First-principles data

[r2SCAN meta-GGA] orthorhombic Y2Al3Si4 (Cmce), (001) slab: work function Φ = 4.1 eV
[r2SCAN meta-GGA] orthorhombic ZrPtSi (Pnma), (210) slab: work function Φ = 4.3 eV
[r2SCAN meta-GGA] Fe5Pd7 (P4/mmm), (111) surface: work function Φ = 4.3 eV
[r2SCAN+rVV10] TaMoN (P4/nmm), (001) surface: work function Φ = 2.8 eV
[r2SCAN meta-GGA] orthorhombic MoSiB (Cmcm), (150) slab: work function Φ = 4.6 eV
[RPBE] cubic ErPd3S4 (Pm-3n), (211) slab: work function Φ = 4.9 eV
[r2SCAN meta-GGA] hexagonal Ru2B3 (P63/mmc), (11-28) slab: work function Φ = 4.5 eV
[r2SCAN meta-GGA] triclinic SrPd6HgBi4 (P-1), (001) slab: work function Φ = 4.2 eV
[r2SCAN meta-GGA] four-layer hexagonal barium ruthenium trioxide, (10-10) slab: work function Φ = 2.7 eV
[DFT (PBEsol)] hexagonal CrGe2 (P6222), (11-21) slab, non-spin-polarized: work function Φ = 4.4 eV
[r2SCAN meta-GGA] orthorhombic Mn5Co6Ga (Immm), (123) slab: work function Φ = 4.4 eV
[r2SCAN meta-GGA] monoclinic Cu5Au7 (C2/m), (30-1) slab: work function Φ = 5.0 eV
[r2SCAN meta-GGA] monoclinic VReO4 (C2/m), (20-1) slab: work function Φ = 5.8 eV
[r2SCAN meta-GGA] La2Ni4GeSb3 (P-4m2), (112) surface, no spin: work function Φ = 4.0 eV
[r2SCAN meta-GGA] hexagonal Zr5Sn3Si (P63/mcm), (0001) slab: work function Φ = 3.5 eV
[r2SCAN+rVV10] monoclinic La3Nd2Sn4 (P21/c), (011) slab: work function Φ = 3.6 eV
[r2SCAN meta-GGA] rhombohedral Nd2GaTe (R-3m), (10-17) slab: work function Φ = 3.8 eV
[r2SCAN+rVV10] rhombohedral SrCu2Ga (R-3m), (11-26) slab: work function Φ = 3.3 eV
[r2SCAN meta-GGA] orthorhombic YIrCd2 (Cmcm), (001) slab: work function Φ = 3.8 eV
[r2SCAN meta-GGA] tetragonal WNi6Zn (P4/mmm), (111) slab, non-spin-polarized: work function Φ = 4.8 eV
[r2SCAN meta-GGA] tetragonal Pt5SnSi (P4/mmm), (112) slab: work function Φ = 5.2 eV
[r2SCAN meta-GGA] orthorhombic BaMg2Au3 (Cmcm), (010) slab: work function Φ = 3.2 eV
[r2SCAN meta-GGA] tetragonal Zr2WSi2 (P4/mbm), (211) slab: work function Φ = 4.1 eV
[r2SCAN meta-GGA] monoclinic Zr2PtSi2 (C2/m), (10-1) slab: work function Φ = 3.9 eV